Simulation summary

Task: estimate the DD-PBE0 on HSE06 geometries result for a Mn–Zn defect pair (Mn_Ga–Zn_Ga) in wurtzite gallium mononitride (space group No. 186) (charge +1, spin 1, about Cs symmetry, nucleus: Ga with 4 N at 1.93 to 2.02 Å, 3.2 Å from the atom with the most spin, mean of 2 alike) (remark: the isotropic part lacks core polarization).
Answer: isotropic hyperfine parameter a(⁶⁹Ga) 24.7 MHz and anisotropic part (A∥ − a_iso)/2 of the ⁶⁹Ga hyperfine interaction 2.00 MHz